DFT results

ordered Sn₀.₈Ge₀.₂Te (I4/mmm), -1.5% uniaxial strain parallel to [001] | PET-OMAD-S (machine-learned potential) | elastic strain energy: 2.699 meV atom⁻¹ | tension-positive uniaxial stress: -2.018 GPa